## La5PtGa2 (Pbam, No. 55)
r2SCAN meta-GGA results
avg. Bader vol. (La): 26.8 Å³
avg. Bader vol. (Pt): 35.8 Å³
avg. Bader vol. (Ga): 35.5 Å³

## C8H7CdFO6 (P-1, No. 2)
r2SCAN+rVV10 results
m* of holes at 16° from the c-axis: 14 m₀
hole effective mass at 18° from the a axis: 50 m₀

## Y2C (Cmcm, No. 63)
r2SCAN meta-GGA results
interband imaginary permittivity ε″ at 3 eV: 7.5
interband imaginary permittivity ε″ at 5 eV: 5.7

## Ti3GaC (Cmcm, No. 63)
r2SCAN meta-GGA results
ρλ along the worst axis: 28.9 ×10⁻¹⁶ Ω m²

## Pd7Se4 (P21212, No. 18)
r2SCAN meta-GGA results
avg. Bader vol. (Pd): 16.8 Å³
avg. Bader vol. (Se): 19.0 Å³

## In2UBr2Cl4 (C2/m, No. 12)
r2SCAN+U shifted to the HSE06 gap results
principal refractive index at 589 nm (axis inclined 41° to c): 1.91
real part of the refractive index for E ∥ b at 589 nm: 1.93
index of refraction at 589 nm along a principal axis tilted 46° from a: 2.03

## Ca2Rh5ZnB2 (P4/mbm)
r2SCAN meta-GGA results
DOS at the Fermi level: 0.33 per eV per atom

## Hf4Mn2In5 (P2/m, No. 10)
r2SCAN meta-GGA results
μ_0M: 0.23 T
Fermi-level spin polarization: -16 %